DFT results

## Ba2Bi2TiNb2O12 in R-3m
r2SCAN with the gap of HSE06, with independent particles results
maximum refractive index over all polarization directions at a wavelength of 450 nm: 2.42

## hexagonal perovskite Ba5Nb4O15
r2SCAN with the gap of HSE06, with independent particles results
maximum refractive index over all polarization directions at a wavelength of 450 nm: 2.26

## alpha-alane (AlH3)
r2SCAN with the gap of HSE06, with independent particles results
maximum refractive index over all polarization directions at a wavelength of 450 nm: 2.09

## bismuth chloride (BiCl3) in R-3c
r2SCAN with the gap of HSE06, with independent particles results
maximum refractive index over all polarization directions at a wavelength of 450 nm: 2.44

## magnesium iodide (MgI2) in P42/mnm
r2SCAN with the gap of HSE06, with independent particles results
maximum refractive index over all polarization directions at a wavelength of 450 nm: 2.22